Computed values

DFT-r2SCAN predicts that amorphous Mo72Nb12Ti16 (remark: a learned potential made the glass) has a mass density of 8.853 g/cm3, an average coordination number of 13.0, a bond length averaged over all bonds of 2.909 Å and a formation energy per atom of 0.224 eV/atom.
r²SCAN+rVV10 gives amorphous Hf0.74Si0.18Mg0.08O1.92 (remark: a learned potential made the glass) a mass density of 7.716 g/cm3, a modulus of elasticity of 129 GPa, a mean cation coordination number of 5.76, a bond length averaged over all bonds of 2.041 Å and a formation energy per atom of -3.52 eV/atom.
r²SCAN+rVV10 predicts that amorphous Al63Zr30Ti7 oxide (remark: a learned potential made the glass) has a mass density of 4.039 g/cm3, a modulus of elasticity of 144 GPa, a mean cation coordination number of 5.25, a bond length averaged over all bonds of 1.943 Å and a formation energy per atom of -3.35 eV/atom.
r²SCAN+rVV10 predicts that amorphous As17Ge5Se49Te29 (remark: a learned potential made the glass) has a mass density of 4.862 g/cm3, a modulus of elasticity of 17.1 GPa, an average coordination number of 2.30, a bond length averaged over all bonds of 2.514 Å and a formation energy per atom of 0.00305 eV/atom.
r²SCAN+rVV10 predicts that amorphous Zr0.79Ti0.21O2 (remark: a learned potential made the glass) has a mass density of 5.267 g/cm3, a modulus of elasticity of 140 GPa, a mean cation coordination number of 6.47, a bond length averaged over all bonds of 2.104 Å and a formation energy per atom of -3.59 eV/atom.
r²SCAN+rVV10 predicts that amorphous Zr59Nb34Ba7 oxide (remark: a learned potential made the glass) has a mass density of 5.132 g/cm3, a modulus of elasticity of 98.4 GPa, a mean cation coordination number of 6.34, a bond length averaged over all bonds of 2.141 Å and a formation energy per atom of -3.35 eV/atom.
r²SCAN+rVV10 gives amorphous Se76Si24 (remark: a learned potential made the glass) a mass density of 3.504 g/cm3, a modulus of elasticity of 10.9 GPa, an average coordination number of 2.48, a bond length averaged over all bonds of 2.305 Å and a formation energy per atom of -0.275 eV/atom.
r²SCAN+rVV10 predicts that amorphous Al44Hf24Si21Y11 oxynitride with 16% N (remark: a learned potential made the glass) has a mass density of 5.085 g/cm3, a modulus of elasticity of 144 GPa, a mean cation coordination number of 4.95, a bond length averaged over all bonds of 1.949 Å and a formation energy per atom of -3.02 eV/atom.
r²SCAN+rVV10 predicts that amorphous S79Sb21 (remark: a learned potential made the glass) has a mass density of 3.117 g/cm3, a modulus of elasticity of 15.0 GPa, a bond length averaged over all bonds of 2.331 Å and a formation energy per atom of -0.0332 eV/atom.
r²SCAN+rVV10 predicts that amorphous Ge17Sb20Se57Te6 (remark: a learned potential made the glass) has a mass density of 4.785 g/cm3, a modulus of elasticity of 17.9 GPa, an average coordination number of 2.59, a bond length averaged over all bonds of 2.526 Å and a formation energy per atom of -0.183 eV/atom.
r²SCAN+rVV10 gives amorphous Si0.54Ba0.34Al0.12O1.6 (remark: a learned potential made the glass) a mass density of 3.721 g/cm3, a modulus of elasticity of 59.6 GPa, a mean cation coordination number of 5.25, a bond length averaged over all bonds of 2.230 Å and a formation energy per atom of -3.17 eV/atom.
r²SCAN+rVV10 predicts that amorphous La2O3 (remark: a learned potential made the glass) has a mass density of 6.130 g/cm3, a modulus of elasticity of 70.7 GPa, a mean cation coordination number of 6.18, a bond length averaged over all bonds of 2.445 Å and a formation energy per atom of -3.62 eV/atom.
r²SCAN+rVV10 predicts that amorphous LaSiOxNy (La:Si = 88:12, O:N = 66:34) (remark: a learned potential made the glass) has a mass density of 6.066 g/cm3, a modulus of elasticity of 78.0 GPa, a mean cation coordination number of 5.85, a bond length averaged over all bonds of 2.426 Å and a formation energy per atom of -2.82 eV/atom.
r²SCAN+rVV10 gives amorphous In0.92Mg0.08O1.46 (remark: a learned potential made the glass) a mass density of 6.711 g/cm3, a modulus of elasticity of 115 GPa, a mean cation coordination number of 5.56, a bond length averaged over all bonds of 2.153 Å and a formation energy per atom of -1.85 eV/atom.
r²SCAN+rVV10 gives amorphous Al43Hf29Zr28 oxynitride with 21% N (remark: a learned potential made the glass) a mass density of 6.067 g/cm3, a modulus of elasticity of 148 GPa, a mean cation coordination number of 5.41, a bond length averaged over all bonds of 2.026 Å and a formation energy per atom of -3.04 eV/atom.
r²SCAN+rVV10 gives amorphous Si0.5B0.39Ba0.11O1.695 (remark: a learned potential made the glass) a mass density of 2.628 g/cm3, a modulus of elasticity of 45.7 GPa, a mean cation coordination number of 4.05, a bond length averaged over all bonds of 1.809 Å and a formation energy per atom of -2.86 eV/atom.
DFT-r2SCAN gives amorphous Co59Fe30Nb11 (remark: a learned potential made the glass) a mass density of 8.528 g/cm3, an average coordination number of 12.6, a bond length averaged over all bonds of 2.581 Å and a formation energy per atom of 0.0694 eV/atom.
r²SCAN+rVV10 gives amorphous YSiAlOxNy (Y:Si:Al = 55:38:7, O:N = 57:43) (remark: a learned potential made the glass) a mass density of 4.313 g/cm3, a modulus of elasticity of 128 GPa, a mean cation coordination number of 5.24, a bond length averaged over all bonds of 2.141 Å and a formation energy per atom of -2.63 eV/atom.
a learned potential gives amorphous As27Ga5Ge6S62 a mass density of 2.913 g/cm3, a total atomic number density of 36.58 atoms/nm³ and an average coordination number of 2.505.
r²SCAN+rVV10 predicts that amorphous Hf0.59Si0.3Al0.11O1.945 (remark: a learned potential made the glass) has a mass density of 6.436 g/cm3, a modulus of elasticity of 107 GPa, a mean cation coordination number of 5.31, a bond length averaged over all bonds of 1.962 Å and a formation energy per atom of -3.39 eV/atom.
r²SCAN+rVV10 gives amorphous La0.57Ti0.43O1.715 (remark: a learned potential made the glass) a mass density of 5.450 g/cm3, a modulus of elasticity of 95.4 GPa, a mean cation coordination number of 6.50, a bond length averaged over all bonds of 2.302 Å and a formation energy per atom of -3.63 eV/atom.
r²SCAN+rVV10 gives amorphous Sn0.53Al0.36Zn0.11O1.71 (remark: a learned potential made the glass) a mass density of 5.452 g/cm3, a modulus of elasticity of 137 GPa, a mean cation coordination number of 5.25, a bond length averaged over all bonds of 1.980 Å and a formation energy per atom of -2.21 eV/atom.
r²SCAN+rVV10 gives amorphous Sn0.65Al0.3In0.05O1.825 (remark: a learned potential made the glass) a mass density of 5.856 g/cm3, a modulus of elasticity of 140 GPa, a mean cation coordination number of 5.54, a bond length averaged over all bonds of 2.012 Å and a formation energy per atom of -2.13 eV/atom.
r²SCAN+rVV10 gives amorphous Si35Te65 (remark: a learned potential made the glass) a mass density of 4.367 g/cm3, a modulus of elasticity of 17.9 GPa, an average coordination number of 2.71, a bond length averaged over all bonds of 2.535 Å and a formation energy per atom of 0.0230 eV/atom.